Crystal & Symmetry & System & Method & Remark & Result \\
\hline
(010)-oriented intermetallic TiAl5 surface & C2/m & 12.8-Å-thick slab & r2SCAN meta-GGA & - & density of states within about 0.2 eV of the Fermi level 0.520 states/eV per atom \\
LaY5Al4 & P4/mmm & (110) surface, 5.0 Å film & HSE06 hybrid DFT & doubtful & density of states within about 0.2 eV of the Fermi level 0.644 states/eV per atom \\
(10-10)-oriented intermetallic IrCo2NiGa4 surface & R-3m & 4.7-Å-thick slab & HSEsol & - & density of states within about 0.2 eV of the Fermi level 0.230 states/eV per atom; spin polarisation near the Fermi level 12.11 %; largest spin moment on one atom 1.958 μB \\
(110)-oriented intermetallic CaZrIr2 surface & P4/mmm & 9.1-Å-thick slab & HSE03 & doubtful & density of states within about 0.2 eV of the Fermi level 0.645 states/eV per atom \\
intermetallic Mg2PdSn2 & - & (101)-oriented film, ~9 Å thick, indexed on the ordered crystal's axes, outermost Mg replaced by In & optB88-vdW & - & density of states within about 0.2 eV of the Fermi level 0.317 states/eV per atom \\
FePdAl2 & P4/mmm & (110) surface, 8.3 Å film & r2SCAN meta-GGA & - & density of states within about 0.2 eV of the Fermi level 0.469 states/eV per atom; spin polarisation near the Fermi level -27.63 %; largest spin moment on one atom 2.384 μB \\
VHf2TaC4 (vanadium hafnium tantalum carbide) & R-3m & - & HLE17 & - & density of states within about 0.2 eV of the Fermi level 0.373 states/eV per atom \\
intermetallic La2Y3 & R-3m & - & HSE06 hybrid DFT & - & density of states within about 0.2 eV of the Fermi level 1.007 states/eV per atom \\
intermetallic MgHfZn & P4/nmm & - & DFT (PBEsol) & - & density of states within about 0.2 eV of the Fermi level 0.598 states/eV per atom \\
(110)-oriented intermetallic Ti2Ga3 surface & P4/m & 13.2-Å-thick slab & DFT (PBEsol) & - & density of states within about 0.2 eV of the Fermi level 0.740 states/eV per atom \\
(001)-oriented intermetallic V10Mo surface & C2/m & 16.8-Å-thick slab & HISS & - & density of states within about 0.2 eV of the Fermi level 0.943 states/eV per atom \\
(100)-oriented intermetallic Sc2Cu2Sn surface & P4/mbm & 3.5-Å-thick slab & r2SCAN meta-GGA & - & density of states within about 0.2 eV of the Fermi level 0.882 states/eV per atom \\
(110)-oriented intermetallic Ru5Pt4 surface & I4/mmm & 11.5-Å-thick slab & OFR2 & - & density of states within about 0.2 eV of the Fermi level 1.035 states/eV per atom \\
LaNi2SnP (lanthanum nickel tin phosphide) & P4/nmm & (100) facet, 10.6-Å-thick slab & HSE06 hybrid DFT & - & density of states within about 0.2 eV of the Fermi level 0.442 states/eV per atom \\
Ti3NiS6 (titanium nickel sulfide) & R-3 & - & DFT (PBEsol) & - & density of states within about 0.2 eV of the Fermi level 0.360 states/eV per atom \\
Sn2AsTe & R-3m & - & WC & - & density of states within about 0.2 eV of the Fermi level 0.600 states/eV per atom; mean Fermi velocity 6.958 10⁵ m/s \\
(010)-oriented intermetallic Zr5TiZn6 surface & Cmmm & 6.9-Å-thick slab & DFT (PBEsol) & doubtful & density of states within about 0.2 eV of the Fermi level 0.990 states/eV per atom \\
CoCrP2 (cobalt chromium phosphide) & Pmc2_1 & (110) facet, 8.2-Å-thick slab & r2SCAN meta-GGA & - & density of states within about 0.2 eV of the Fermi level 0.455 states/eV per atom; spin polarisation near the Fermi level -29.88 %; largest spin moment on one atom 2.549 μB \\
BaAgCuSb2 & P4/nmm & - & TM & - & density of states within about 0.2 eV of the Fermi level 0.378 states/eV per atom \\
Pt3Si & C2/m & (110) surface, 13.6 Å film & DFT (PBEsol) & - & density of states within about 0.2 eV of the Fermi level 0.536 states/eV per atom \\
Pd8AgZn2 & - & (010) film, about 10 Å thick (on the ordered crystal's own axes), with Pt for the outermost Pd & r2SCAN meta-GGA & - & density of states within about 0.2 eV of the Fermi level 0.988 states/eV per atom \\
(110)-oriented intermetallic VCrFe2 surface & F-43m & 4.0-Å-thick slab & AM05 & - & density of states within about 0.2 eV of the Fermi level 1.235 states/eV per atom; spin polarisation near the Fermi level 2.00 %; largest spin moment on one atom 1.721 μB \\
(110)-oriented intermetallic SrNiIn4 surface & Cmcm & 8.6-Å-thick slab & DFT (PBEsol) & - & density of states within about 0.2 eV of the Fermi level 0.645 states/eV per atom \\
Sc4SiTe3 & I4/mmm & - & HSE06 hybrid DFT & - & density of states within about 0.2 eV of the Fermi level 0.385 states/eV per atom \\
intermetallic MgLa2Zn & P4/mmm & - & vdW-DF-cx & - & density of states within about 0.2 eV of the Fermi level 0.891 states/eV per atom; mean Fermi velocity 3.265 10⁵ m/s \\
(110)-oriented intermetallic SrGa2Al surface & Pnma & 9.1-Å-thick slab & HSE06 hybrid DFT & - & density of states within about 0.2 eV of the Fermi level 0.327 states/eV per atom \\
Y2ZrP3 & I4/mmm & (100) surface, 7.7 Å film & r2SCAN meta-GGA & - & density of states within about 0.2 eV of the Fermi level 0.307 states/eV per atom \\
(010)-oriented intermetallic Y2PtGa2 surface & C2/m & 6.4-Å-thick slab & DFT (PBEsol) & - & density of states within about 0.2 eV of the Fermi level 0.922 states/eV per atom \\
PdAuBi6 & R-3 & - & r2SCAN meta-GGA & - & density of states within about 0.2 eV of the Fermi level 0.510 states/eV per atom \\
VIrCuGa & F-43m & (110) surface, 10.5 Å film & r2SCAN meta-GGA & doubtful & density of states within about 0.2 eV of the Fermi level 0.375 states/eV per atom; spin polarisation near the Fermi level -12.84 %; largest spin moment on one atom 1.800 μB \\
(110)-oriented intermetallic Y2PtAg surface & P4/mmm & 9.9-Å-thick slab & r2SCAN+SOC & doubtful & density of states within about 0.2 eV of the Fermi level 0.720 states/eV per atom \\
intermetallic TiRh2Al3 & P4/mmm & - & r2SCAN meta-GGA & - & density of states within about 0.2 eV of the Fermi level 0.383 states/eV per atom \\